First-principles data

Formula	Space group	Case	Method	Remark	Surface energy per unit area [J/m2]
Mg₄In₃	P6₃/m	(0001) surface plane, 10.6 Å film	PET-OMat-S (machine-learned potential)	-	0.4
Au₅In₂Sb₂	P3̄m1	(112̄0) surface plane, 8.2 Å film	PBEsol	doubtful: the cells may differ in a second way, such as a distortion that only some of them made, so their differences needn't come from the stated change	0.6
CaNiGa₄	Pmma	(001) surface plane, 13.6 Å film	BEEF-vdW	doubtful: it includes the strain energy of another functional's geometry	0.6
Li₂MgIn	Fm3̄m	(110) surface plane, 9.4 Å film	PBEsol	-	0.7
Al₄PAs₂Sb	I4̄2m	(100) surface plane, 11.5 Å film	SG4	-	1.0
SrPtZn	P4/nmm	(100) surface plane, 6.5 Å film	r²SCAN+SOC	-	0.9
CeRuSi₃	I4mm	(100) surface plane, 10.4 Å film	r²SCAN+SOC	doubtful: it includes the strain energy of another functional's geometry	1.5
CaBi₂O₄	C2/m	(001) surface plane, 6.1 Å film	SevenNet-l3i5+D3(BJ) (machine-learned potential)	-	0.4
MnFe₂Ni	P3m1	(112̄0) surface plane, 4.9 Å film	HSE12s	doubtful: it includes the strain energy of another functional's geometry	1.0
Mg₆Sn₅Bi	Immm	(001) surface plane, 14.5 Å film	PET-OMat-S (machine-learned potential)	-	0.4
MgZnO₂	P4̄m2	(100) surface plane, 4.9 Å film	PBEsol	-	1.3
Ti₃WRu₄	R3̄m	(112̄0) surface plane, 10.8 Å film	PBEsol	-	2.5
ZrVGe	I4/mmm	(001) surface plane, 21.6 Å film	LDA	doubtful: it includes the strain energy of another functional's geometry	1.9
Ti₃In₃Al₂	P6̄2m	(101̄0) surface plane, 19.2 Å film	r²SCAN+rVV10	-	1.6
Ta₆Mo	I4/mmm	(101) surface plane, 9.6 Å film	optPBE-vdW	doubtful: it includes the strain energy of another functional's geometry	2.8
Mg₅Ni	P4/mmm	(110) surface plane, 6.6 Å film	HSE06	doubtful: it includes the strain energy of another functional's geometry	0.9